{"compound": "Li₃AlGa₂O₆", "space_group": "C2/m", "method": "MS2", "remark": "doubtful: it includes the strain energy of another functional's geometry", "energy of mixing from LiGaO2 and LiAlO2 in the R-3m structure [meV/atom]": 7.673}